First-principles data

[DFT (LDA)] In4Ga3ScN8 (space group Pm): reciprocal of the direction-averaged inverse hole effective mass = 0.287 m_0
[DFT-PBE] MoGeSi (space group Cmcm), +3.38% [100]/[010] shear strain: density of electronic states g(E) within roughly 0.2 eV on either side of the Fermi level = 0.143 states/eV per atom, E_strained − E_unstrained = 8.442 meV per atom, tangential stress = 5.490 GPa
[DFT-HSE06] Pb2ZrSnO6 (space group Amm2): calculated lowest direct bandgap = 3.655 eV
[DFT-PBEsol] Mg2Ag3In3 (space group P-6m2) (remark: doubtful: it includes the strain energy of another functional's geometry): formation enthalpy = -0.09 eV per atom
[DFT-r2SCAN] In2AlP2Sb (space group Imm2), +2% strain applied along the [001] axis: CBM effective mass = 0.09 m_0
[DFT-PBEsol] Ti3O5 (space group C2/m), (100) in-plane biaxial strain of -0.5%: E_strained − E_unstrained = 0.739 meV per atom, direction-averaged in-plane stress σ_ip (positive for tension) = -1.824 GPa
[PET-MAD-S 1.6 (machine-learned potential)] InB5As6 (space group Amm2) (remark: doubtful: it includes the strain energy of another functional's geometry): formation enthalpy = 0.44 eV per atom
[PET-MAD-S 1.6 (machine-learned potential)] CdVBiO6 (space group P-1) (remark: without LO-TO splitting): ω_max(Γ) = 904 cm-1
[DFT-PBE] Ba2Al4AsP3 (space group P21), -0.5% strain applied along the [100] axis: V/N = 25.1 Å^3/atom
[DFT (LDA)] TaGe (space group F-43m) (remark: doubtful: the cell is unstable against strain in DFT): C11 = 110.5 GPa, C12 = 98.94 GPa, C44 = -15.22 GPa
[DFT-PBE] Pd6Ge2Si (space group P-6): density of electronic states g(E) within roughly 0.2 eV on either side of the Fermi level = 0.225 states/eV per atom
[DFT-PBEsol] RbLaS2 (space group R-3m), (10-10) in-plane biaxial strain of -2.4% (remark: without LO-TO splitting): ω_max(Γ) = 244 cm-1
[DFT-PBEsol] NbMn2Al (space group Fm-3m): minimum optical phonon frequency ω_min at the Γ point (imaginary modes negative) = 239.5 cm-1
[DFT-PBEsol] FeCu2 (space group Fm-3m): net spin moment = 0.97 Bohr magnetons per atom
[DFT-r2SCAN] Ta2WMoP4 (space group P3m1): V/N = 15.1 Å^3/atom
[WC] HfSiC2 (space group P3m1), using the TiSiC2 cell parameters: calculated VBM–CBM gap = 0.54 eV